Computed values

Within r2SCAN+rVV10//rev-vdW-DF2, the MoBr₃ adsorbate on the Si termination of hexagonal MoSi₂(101̄1) (remark: the same calculation in rev-vdW-DF2 missed its lab check; the surface itself rearranges; some starts fell apart, so it may be short-lived) is found to have an adsorption energy E_ads (negative = bound) of -3.96 eV and an E_f [reference phases: Mo(s), HBr(g), H₂(g)] of -3.52 eV.

SiH₃Cl on Co/Si-terminated CoSi(100) with preadsorbed acac (2.6 nm⁻²) (1.56 nm² cell, acac: acetylacetonate) was studied in r2SCAN+rVV10//rev-vdW-DF2 (remark: the same calculation in rev-vdW-DF2 missed its lab check on clean surfaces; the slab's lower magnetic state isn't used), where its adsorption energy E_ads (negative = bound) equals -0.70 eV.

Within r2SCAN+rVV10//rev-vdW-DF2, TiF₄ adsorbed on the CH₃CH(CH₂)CH₃-precovered Al-terminated Al₃Ti(110) surface (3.6 CH₃CH(CH₂)CH₃/nm²) (1.4 nm² cell) (remark: the same calculation in rev-vdW-DF2 missed its lab check on clean surfaces) is found to have an adsorption energy E_ads (negative = bound) of -1.93 eV and a change in adsorption energy relative to the clean surface (positive = weaker binding) of 0.76 eV.

Cl* on Si-terminated NiSi₂(111) with CO* preadsorbed at a coverage of 7.8 nm⁻² (1.15 nm² cell) was studied in optB88-vdW//rev-vdW-DF2 (remark: the same calculation in rev-vdW-DF2 missed its lab check on clean surfaces; the layer rearranges into a lower form than its reference; an adsorbed state may be short-lived; the layer has a lower arrangement that the search missed; the layer is metastable), where its adsorption energy E_ads (negative = bound) equals -3.47 eV.

Within vdW-DF2, NH2 adsorbed on bare RuO2(110) (coverage 0.85 per nm², intact) (remark: the same calculation in r2SCAN+rVV10 missed its lab check) is found to have an adsorption energy (negative if bound) of -2.37 eV.

Within rev-vdW-DF2, Si₃H₈ on CoSi₂(111), Si-terminated, precovered with acac (3.4 nm⁻²) (1.49 nm² cell, acac: acetylacetonate) (remark: this method missed its lab check on clean surfaces; the layer has a lower arrangement that the search missed) is found to have an adsorption energy E_ads (negative = bound) of -0.35 eV.

Within HSE06-D3//r2SCAN+rVV10, pyridine adsorbed on Ge(111), with one Cl on each top Ge atom (coverage 0.80 per nm², intact) (remark: not checked against measurements) is found to have an adsorption energy (negative if bound) of -0.34 eV.

Within rev-vdW-DF2, AlH2I adsorbed on Al-terminated NiAl(100) (remark: this method missed its lab check) is found to have an adsorption energy E_ads (negative = bound) of -2.85 eV and an E_f [reference phases: Al(s), HI(g), H₂(g)] of -2.91 eV.

Ni(CO)₄ adsorbate on delta-Ni₂Si(100) indexed with b < a < c, Ni termination, precovered with CH₃ at 5.7 nm⁻² (1.05 nm² cell) was studied in r2SCAN+rVV10//rev-vdW-DF2 (remark: the same calculation in rev-vdW-DF2 missed its lab check on clean surfaces; the layer rearranges into a higher form than its reference, and a lower one may exist; it may split as it lands), where its adsorption energy E_ads (negative = bound) equals -1.55 eV.

F atom adsorbed on the Ir(100) surface was studied in RPBE//rev-vdW-DF2 (remark: the same calculation in rev-vdW-DF2 missed its lab check), where its adsorption energy E_ads (negative = bound) equals -3.37 eV and its formation energy (reference species: HF(g), H₂(g)) equals 0.31 eV.

the SiH₃(NiPr₂)/β-Si₃N₄(0001) adsorption system, bare surface (coverage 0.67 per nm², intact) was studied in rev-vdW-DF2//r2SCAN+rVV10 (remark: not checked against measurements; the surface is metastable, as it has a lower form; at best metastable, as a reacted form is lower in r2SCAN+rVV10), where its adsorption energy (negative if bound) equals -1.52 eV.

HCOOH on Ru(0001) with 0.6 p-cymene nm⁻² preadsorbed (1.59 nm² cell, cymene: p-cymene) was studied in r2SCAN+rVV10//rev-vdW-DF2 (remark: the same calculation in rev-vdW-DF2 missed its lab check on clean surfaces), where its adsorption energy E_ads (negative = bound) equals -0.97 eV.

Within r2SCAN+rVV10, adsorbed B₂H₆ on rutile SnO₂(110) after fluorination to 4.7 terminal plus 4.7 bridging F per nm² (coverage 0.78 per nm², intact) (remark: not checked against measurements; depends on the slab's thickness; at best metastable, as a reacted form is lower in r2SCAN+rVV10) is found to have an adsorption energy (negative if bound) of -0.28 eV.

Within rev-vdW-DF2//r2SCAN+rVV10, NH₂ adsorption complex on hydroxylated α-Al₂O₃(0001) (5.1 terminal OH/nm², 5.1 bridging OH/nm²) (coverage 0.73 per nm², intact) (remark: not checked against measurements; at best metastable, as a reacted form is lower in r2SCAN+rVV10; a bond of the surface opens) is found to have an adsorption energy (negative if bound) of -1.02 eV.

Within r2SCAN+rVV10//rev-vdW-DF2, HCHO adsorbed on F-precovered Rh(111) with 11.9 F atoms per nm² (1.01 nm² cell) (remark: the same calculation in rev-vdW-DF2 missed its lab check on clean surfaces; the slab's lower magnetic state isn't used) is found to have an adsorption energy E_ads (negative = bound) of -1.43 eV and a change in adsorption energy relative to the clean surface (positive = weaker binding) of -0.03 eV.

MoO₂I₂ on Mo(321) with 12.6 preadsorbed NH per nm² (1.11 nm² cell) was studied in r2SCAN+rVV10//rev-vdW-DF2 (remark: the same calculation in rev-vdW-DF2 missed its lab check on clean surfaces; it may split as it lands), where its adsorption energy E_ads (negative = bound) equals -4.65 eV.

Within r2SCAN+rVV10//rev-vdW-DF2, SiH₃N(CH₃)₂/RhSi(011) (MnP-type, b < a < c setting, Si-terminated) with 7.6 Cl/nm² preadsorbed (1.58 nm² cell) (remark: the same calculation in rev-vdW-DF2 missed its lab check on clean surfaces; the layer rearranges into a higher form than its reference, and a lower one may exist) is found to have an adsorption energy E_ads (negative = bound) of -1.14 eV.

Within r2SCAN+rVV10, InMe3 adsorbed on GaN(0001), with three Cl for every four top Ga atoms (coverage 0.95 per nm², intact) (remark: not checked against measurements; partly dissociated, with a bond stretched by over 18%; the slab has an unscreened polarization field; a bond of the surface opens) is found to have an adsorption energy (negative if bound) of -1.20 eV.

Within RPBE//rev-vdW-DF2, TaI₅ adsorbed on the N(CH₃)₂-precovered Si-terminated TaSi₂(101̄2) surface (3.9 N(CH₃)₂/nm²) (1.53 nm² cell) (remark: the same calculation in rev-vdW-DF2 missed its lab check on clean surfaces; an adsorbed state may be short-lived; it may split as it lands) is found to have an adsorption energy E_ads (negative = bound) of 0.06 eV.

Within ωB97M-V//r2SCAN+rVV10, ClF₃ on the hydroxylated (111) surface of cubic bixbyite Y₂O₃, 3.1 bridging OH nm⁻² (coverage 0.52 per nm², intact) (remark: not checked against measurements; at best metastable, as a reacted form is lower in r2SCAN+rVV10) is found to have an adsorption energy (negative if bound) of -1.91 eV.

Within RPBE//rev-vdW-DF2, Si₃H₈ on Si-terminated C54 TiSi₂(111) with preadsorbed CH₃CH(CH₃)O (4.4 nm⁻²) (1.36 nm² cell) (remark: the same calculation in rev-vdW-DF2 missed its lab check on clean surfaces; the surface itself rearranges; the layer rearranges into a lower form than its reference; an adsorbed state may be short-lived; it may split as it lands; the search may have missed a lower arrangement of the layer) is found to have an adsorption energy E_ads (negative = bound) of 0.19 eV.

Within RPBE//rev-vdW-DF2, CH₄ on tetragonal WSi₂(112), Si-terminated, precovered with CH₃ (4.8 nm⁻²) (1.24 nm² cell) (remark: the same calculation in rev-vdW-DF2 missed its lab check on clean surfaces) is found to have an adsorption energy E_ads (negative = bound) of 0.10 eV and a change in adsorption energy relative to the clean surface (positive = weaker binding) of 0.03 eV.

Within rev-vdW-DF2//r2SCAN+rVV10, dicobalt hexacarbonyl tert-butylacetylene adsorbed on bare rutile TiO2(110) (coverage 0.65 per nm², intact) (remark: not checked against measurements; depends on the slab's thickness) is found to have an adsorption energy (negative if bound) of -1.00 eV.

Within optB88-vdW//rev-vdW-DF2, SiH₄ adsorbed on Si-terminated IrSi(011) (axes b < a < c) with 5.1 F per nm² adsorbed beforehand (1.57 nm² cell) (remark: the same calculation in rev-vdW-DF2 missed its lab check on clean surfaces; an adsorbed state may be short-lived; it may split as it lands) is found to have an adsorption energy E_ads (negative = bound) of -0.60 eV.